- pristine Ru(0001) compared to a-Ta2O5 with a surface OH density of 4.7 per nm², initial uptake of bis(ethylcyclopentadienyl)ruthenium after the inhibitor trimethoxy(propyl)silane (100 Pa; a layer with a one-molecule gap in each cell wherever it stays), precursor partial pressure 10 Pa: transition-state theory on optB88-vdW//r2SCAN+rVV10 (no better than guessing on published processes) (remark: r2SCAN+rVV10 missed its lab check on sticking probabilities; first steps on ideal surfaces, not a film's selectivity; one patch of a glass that a learned potential made; the limits are for a further step that takes 1 s or no time; the slab has a lower form; this approach missed its lab check on selectivity; uptake on Ta2O5 is rough) lower limit of log10 of the uptake-rate ratio Ru(0001)/Ta2O5 at 150 °C 0.0, upper bound of log_10(r_Ru(0001)/r_Ta2O5), r = uptake rate, at 150 °C 11.2